NO adsorbed on bare Rh(111), coverage 1.01 per nm², intact; r2SCAN+rVV10 (remark: this method missed its lab check); adsorption energy (negative if bound) -2.69 eV